Calculated properties

r2SCAN+rVV10 run on orthorhombic SbAsO₃ (Pbca) finished: net spin moment = 0.00 μB/atom
PBEsol, of the electrons alone, at long wavelengths run on orthorhombic NbTiInN₄ (Ima2) finished: index of refraction (n) = 3.433, linear birefringence = 0.115
r²SCAN run on tetragonal PdHf₂Sb₃ (P-4m2) finished: ħω_p (r²SCAN) = 3.95 eV, ρ(300 K) for 8 nm × 8 nm wire from r2SCAN = 50.6 μΩ cm, Ziman resistivity ρ_e-ph at T = 77 K (r²SCAN) = 8.52 μΩ cm, temperature coefficient of the phonon-limited resistivity at 300 K in r2SCAN = 0.35 % per K, electron transport lifetime τ_tr at 300 K (Drude model, r2SCAN) = 7.3 fs, ρ_max/ρ_min over crystal directions in r2SCAN = 7.91
r2SCAN+rVV10 with independent particles and HSE06's gap run on In2Te5(I) (Cc) finished: high-frequency dielectric constant ε_∞ in the independent-particle approximation = 12.15, spread of the absorption onset energy E_onset between polarisations = 0.08 eV, photovoltaic efficiency limit for an absorber thickness of 500 nm = 21.7 %, α at λ = 589 nm = 26.38 per μm
r²SCAN run on hexagonal Ga₂Pd₃Ba (P6/mmm) finished: energy relative to the most stable decomposition products = -53 meV atom⁻¹, electronic density of states at the Fermi level N(E_F) = 0.22 per eV per atom
r²SCAN run on monoclinic HB₄O₅F₃ (P2₁) finished: V/N = 8.7 Å3/atom
r²SCAN run on C15 LaOs2 (Fd-3m) finished: density = 14.98 g/cm³, energy relative to the most stable decomposition products = 87 meV atom⁻¹, atomization energy per atom = 6.75 eV atom⁻¹, electronic density of states at the Fermi level N(E_F) = 1.07 per eV per atom
phonons alone in r2SCAN, at 300 K run on ThZn2Al2 (I4/mmm) finished: r2SCAN electron mean free path at 300 K = 12.8 nm